amorphous 40.8Ta2O5-59.2PbO (mol%) by r²SCAN+rVV10 (remark: a learned potential made the glass; this method failed its lab check; its conductivities tend to be low) -> κ_AF at 100 K 0.267 W/m-K, κ_AF at 150 K 0.351 W/m-K, κ_AF at 200 K 0.413 W/m-K, κ_AF at 250 K 0.458 W/m-K, κ_AF at 400 K 0.533 W/m-K, κ_AF at 500 K 0.557 W/m-K
amorphous 20.5La2O3-39.7ZrO2-16.4Al2O3-23.3HfO2 (mol%) by r²SCAN+rVV10 (remark: a learned potential made the glass; this method failed its lab check; its conductivities tend to be low) -> κ_AF at 100 K 0.401 W/m-K, κ_AF at 150 K 0.560 W/m-K, κ_AF at 200 K 0.677 W/m-K, κ_AF at 250 K 0.760 W/m-K, κ_AF at 400 K 0.891 W/m-K, κ_AF at 500 K 0.931 W/m-K
amorphous C42B33H25 (ρ = 2.004 g/cm³) by r²SCAN+rVV10 (remark: a learned potential made the glass; this method failed its lab check; its conductivities tend to be low) -> κ_AF at 100 K 0.389 W/m-K, κ_AF at 150 K 0.659 W/m-K, κ_AF at 200 K 0.904 W/m-K, κ_AF at 250 K 1.11 W/m-K, κ_AF at 400 K 1.51 W/m-K, κ_AF at 500 K 1.67 W/m-K
amorphous 34.2In2O3-36.2SiO2-29.5GeO2 (mol%) by r²SCAN+rVV10 (remark: a learned potential made the glass; this method failed its lab check; its conductivities tend to be low) -> κ_AF at 100 K 0.374 W/m-K, κ_AF at 150 K 0.481 W/m-K, κ_AF at 200 K 0.550 W/m-K, κ_AF at 250 K 0.598 W/m-K, κ_AF at 400 K 0.675 W/m-K, κ_AF at 500 K 0.700 W/m-K
amorphous 53HfO2-35BaO-12ZrO2 (mol%) by r²SCAN+rVV10 (remark: a learned potential made the glass; this method failed its lab check; its conductivities tend to be low) -> κ_AF at 600 K 0.674 W/m-K
amorphous 22.8PbO–5.8Bi2O3–13Al2O3–58.5SiO2 (mol%) by r²SCAN+rVV10 (remark: a learned potential made the glass; this method failed its lab check; its conductivities tend to be low) -> κ_AF at 600 K 0.728 W/m-K
amorphous Hf56Zr32Al12 oxynitride with 11% N by r²SCAN+rVV10 (remark: a learned potential made the glass; this method failed its lab check; its conductivities tend to be low) -> κ_AF at 100 K 0.402 W/m-K, κ_AF at 150 K 0.565 W/m-K, κ_AF at 200 K 0.689 W/m-K, κ_AF at 250 K 0.781 W/m-K, κ_AF at 400 K 0.931 W/m-K, κ_AF at 500 K 0.978 W/m-K
amorphous Si60B40 (ρ = 1.956 g/cm³) by r²SCAN+rVV10 (remark: a learned potential made the glass; this method failed its lab check; its conductivities tend to be low) -> κ_AF at 600 K 0.678 W/m-K
amorphous 19La2O3-34.5ZrO2-25MgO-21.4HfO2 (mol%) by r²SCAN+rVV10 (remark: a learned potential made the glass; this method failed its lab check; its conductivities tend to be low) -> κ_AF at 600 K 0.935 W/m-K
amorphous Ga60Sn40 oxide by r²SCAN+rVV10 (remark: a learned potential made the glass; this method failed its lab check; its conductivities tend to be low) -> κ_AF at 100 K 0.455 W/m-K, κ_AF at 150 K 0.614 W/m-K, κ_AF at 200 K 0.722 W/m-K, κ_AF at 250 K 0.798 W/m-K, κ_AF at 400 K 0.918 W/m-K, κ_AF at 500 K 0.954 W/m-K
amorphous La50Lu50 oxynitride with 13% N by r²SCAN+rVV10 (remark: a learned potential made the glass; this method failed its lab check; its conductivities tend to be low) -> κ_AF at 100 K 0.424 W/m-K, κ_AF at 150 K 0.544 W/m-K, κ_AF at 200 K 0.623 W/m-K, κ_AF at 250 K 0.674 W/m-K, κ_AF at 400 K 0.748 W/m-K, κ_AF at 500 K 0.769 W/m-K
amorphous 64SnO2-25ZnO-11GeO2 (mol%) by r²SCAN+rVV10 (remark: a learned potential made the glass; this method failed its lab check; its conductivities tend to be low) -> κ_AF at 100 K 0.432 W/m-K, κ_AF at 150 K 0.575 W/m-K, κ_AF at 200 K 0.673 W/m-K, κ_AF at 250 K 0.742 W/m-K, κ_AF at 400 K 0.849 W/m-K, κ_AF at 500 K 0.882 W/m-K
amorphous 49.1ZnO-28.2SnO2-12.9Al2O3-9.8In2O3 (mol%) by r²SCAN+rVV10 (remark: a learned potential made the glass; this method failed its lab check; its conductivities tend to be low) -> κ_AF at 100 K 0.431 W/m-K, κ_AF at 150 K 0.577 W/m-K, κ_AF at 200 K 0.679 W/m-K, κ_AF at 250 K 0.751 W/m-K, κ_AF at 400 K 0.864 W/m-K, κ_AF at 500 K 0.898 W/m-K
amorphous 47.7HfO2-38.6SiO2-13.6Al2O3 (mol%) by r²SCAN+rVV10 (remark: a learned potential made the glass; this method failed its lab check; its conductivities tend to be low) -> κ_AF at 100 K 0.333 W/m-K, κ_AF at 150 K 0.468 W/m-K, κ_AF at 200 K 0.570 W/m-K, κ_AF at 250 K 0.648 W/m-K, κ_AF at 400 K 0.784 W/m-K, κ_AF at 500 K 0.831 W/m-K
amorphous Zr75Ba25 oxide by r²SCAN+rVV10 (remark: a learned potential made the glass; this method failed its lab check; its conductivities tend to be low) -> κ_AF at 600 K 0.878 W/m-K
amorphous 25.8B2O3-50.3SiO2-23.9TiO2 (mol%) by r²SCAN+rVV10 (remark: a learned potential made the glass; this method failed its lab check; its conductivities tend to be low) -> κ_AF at 600 K 0.856 W/m-K
amorphous Ge5Te52Se43 by r²SCAN+rVV10 (remark: a learned potential made the glass; this method failed its lab check; its conductivities tend to be low) -> κ_AF at 600 K 0.132 W/m-K
amorphous Al0.6Si0.4O1.016N0.456 by r²SCAN+rVV10 (remark: a learned potential made the glass; this method failed its lab check; its conductivities tend to be low) -> κ_AF at 600 K 1.63 W/m-K
amorphous 56ZnO-29.7MgO-10.3Al2O3-4Ga2O3 (mol%) by r²SCAN+rVV10 (remark: a learned potential made the glass; this method failed its lab check; its conductivities tend to be low) -> κ_AF at 100 K 0.463 W/m-K, κ_AF at 150 K 0.639 W/m-K, κ_AF at 200 K 0.762 W/m-K, κ_AF at 250 K 0.847 W/m-K, κ_AF at 400 K 0.978 W/m-K, κ_AF at 500 K 1.02 W/m-K
amorphous Si87Mg13 oxynitride with 80% N by r²SCAN+rVV10 (remark: a learned potential made the glass; this method failed its lab check; its conductivities tend to be low) -> κ_AF at 600 K 1.66 W/m-K
amorphous Si81H7N7C5 (ρ = 2.258 g/cm³) by r²SCAN+rVV10 (remark: a learned potential made the glass; this method failed its lab check; its conductivities tend to be low) -> κ_AF at 600 K 0.738 W/m-K
amorphous 78GeO2-22PbO (mol%) by r²SCAN+rVV10 (remark: a learned potential made the glass; this method failed its lab check; its conductivities tend to be low) -> κ_AF at 100 K 0.274 W/m-K, κ_AF at 150 K 0.346 W/m-K, κ_AF at 200 K 0.392 W/m-K, κ_AF at 250 K 0.424 W/m-K, κ_AF at 400 K 0.477 W/m-K, κ_AF at 500 K 0.495 W/m-K
amorphous In44Ga28Zn28 oxide by r²SCAN+rVV10 (remark: a learned potential made the glass; this method failed its lab check; its conductivities tend to be low) -> κ_AF at 600 K 0.890 W/m-K
amorphous 67.1ZrO2-17.3HfO2-8.1Sc2O3-7.5Ta2O5 (mol%) by r²SCAN+rVV10 (remark: a learned potential made the glass; this method failed its lab check; its conductivities tend to be low) -> κ_AF at 100 K 0.460 W/m-K, κ_AF at 150 K 0.658 W/m-K, κ_AF at 200 K 0.802 W/m-K, κ_AF at 250 K 0.903 W/m-K, κ_AF at 400 K 1.06 W/m-K, κ_AF at 500 K 1.11 W/m-K